Calculated properties

[r2SCAN+rVV10 with HSE06 band edges] tetragonal SnO2(100) on top of tetragonal MgF2(110): valence offset (film less substrate) = 2.06 eV, conduction offset (film less substrate) = -4.72 eV
[r2SCAN+rVV10 with HSE06 band edges] rock-salt LiF(100) on top of cubic CdTe(100): valence offset (film less substrate) = -5.01 eV, conduction offset (film less substrate) = 5.55 eV
[r2SCAN+rVV10 with HSE06 band edges] cubic Na2S(111) on top of trigonal Sm2O2Se(01-11) (remark: 4f levels left out): valence offset (film less substrate) = -0.550 eV, conduction offset (film less substrate) = 0.0643 eV
[r2SCAN+rVV10] tetragonal CuAl2(211) on top of zinc-blende AlSb(100), coincidence cell 2: shortest distance across = 2.39 Å, interface dipole = -0.192 eV
[r2SCAN] Ta8CoSi3 (P422): density = 13.84 g/cm³, energy above competing phases = -13 meV/atom, cohesive energy = 7.40 eV/atom, states at Fermi level = 0.75 per eV per atom
[r2SCAN+rVV10 with HSE06 band edges] hexagonal GaN(10-10) on top of β-SiB3(110): valence offset (film less substrate) = -0.748 eV, conduction offset (film less substrate) = 0.262 eV
[r2SCAN] Hf4Ga2N (P4/mmm): net moment = 0.00 μB per atom
[r2SCAN+rVV10 with HSE06 band edges] Fm-3m Pt(111) on P63mc PbI2(0001) (remark: this method failed a lab check: a barrier's change between two metals on one substrate): electron barrier = 0.397 eV, hole barrier = 1.80 eV
[r2SCAN+rVV10] Im-3m K(100) on Fm-3m KF(100) (remark: this method failed a lab check: work of separation): work of separation = 0.178 J/m²
[r2SCAN+rVV10] Pm-3m TbHg(100) on F-43m ZnSe(110), fit 2: shortest distance across = 2.77 Å, interface dipole = -0.949 eV
[r2SCAN+rVV10] orthorhombic BeSiN2(100) on top of SnSe(100) [Pnma]: work of separation = 1.38 J/m², shortest distance across = 2.17 Å, interface dipole = 0.888 eV
[r2SCAN+rVV10 with HSE06 band edges] VS2 contact to monolayer arsenene (remark: this method failed a lab check: a barrier's change between two contacts, against spectra): electron barrier = 1.57 eV, hole barrier = 0.535 eV
[r2SCAN+rVV10] Pm-3m FeRh(100) on Fm-3m ZrN(100): work of separation = 3.01 J/m², shortest distance across = 2.17 Å, contact potential = 2.19 eV
[r2SCAN+rVV10] hexagonal BeO(10-10) on top of grossite CaAl4O7(100): work of separation = 1.12 J/m², shortest distance across = 1.60 Å, interface dipole = 1.61 eV
[r2SCAN+rVV10] fcc Cu(111) on top of palmierite-type Ba3P2O8(0001): shortest distance across = 3.19 Å, interface dipole = 1.40 eV
[r2SCAN+rVV10 with HSE06 band edges] tetragonal Zr3GeO8(101) on top of trigonal Si3N4(10-10): valence offset (film less substrate) = -1.77 eV, conduction offset (film less substrate) = -2.19 eV